DFT results

With r²SCAN+rVV10, we obtain for trigonal Hf$_{3}$Ti$_{2}$SSe$_{9}$ (space group P3m1) a density of 6.410 g/cm³, a mean NN distance of 2.607 Å, a unit cell dimension a of 3.666 Å, a c-axis lattice parameter of 30.58 Å and a ⟨d⟩ from the Ti site to its 6 NNs of 2.578 Å.

With DFT-PBEsol, we obtain for LaNiAs (space group P63/mmc) an average volume per atom of 19.9 Å3/atom.

Calculations on In2SnSe4 (space group C2/m) with PET-OMAD-S (machine-learned potential) yield a formation enthalpy of -0.47 eV per atom.

Calculations on tetragonal YNi$_{2}$In$_{4}$ (space group I4/mmm) with WC yield a formation enthalpy of -0.06 eV per atom.

With DFT-PBEsol, we obtain for cubic Sr$_{3}$CaO$_{4}$ (space group P-43m) a ⟨ε$_{∞}$⟩ of 3.422, a directionally averaged long-wavelength refractive index of 1.850 and a birefringence (n$_{e}$ − n$_{o}$) of 0.000.

Calculations on tetragonal LaSi$_{2}$TaO$_{8}$ (space group I-4m2) with HSE06+BSE (remark: doubtful) yield a binding energy of the first direct exciton of 0.929 eV and an index of refraction at 589 nm (excitons included) of 2.079.

Calculations on rhombohedral LaNiAl$_{4}$Ge$_{2}$ (space group R-3m) with DFT-HSE06 yield a density of states within about 0.2 eV of the Fermi energy of 0.171 states/eV per atom, an isotropic shear modulus μ (Hill approximation) of 58.18 GPa, a Young's modulus E in the Hill approximation of 143.6 GPa, a single-crystal elastic constant C11 of 178.1 GPa, a single-crystal elastic constant C12 of 48.18 GPa and a single-crystal elastic constant C13 of 45.96 GPa.

Calculations on cubic RuCuZn$_{2}$ (space group Fm-3m) with DFT (LDA) yield a computed band-gap energy of 0.00 eV.

Calculations on trigonal PtZr$_{2}$S$_{3}$Se$_{3}$ (space group P3m1) with HSEsol yield a computed lowest direct bandgap of 1.598 eV.

Calculations on monoclinic Cs$_{2}$Al$_{2}$P$_{2}$S (space group C2/m) with DFT-HSE06 yield a computed lowest direct bandgap of 2.830 eV.

Calculations on monoclinic C$_{2}$MgN$_{2}$S$_{2}$ (space group P2$_{1}$/c) with OFR2 yield a computed band-gap energy of 3.39 eV.

With DFT-r2SCAN, we obtain for tetragonal Pb$_{4}$SbBiO (space group I4mm) a density of states within about 0.2 eV of the Fermi energy of 0.166 states/eV per atom.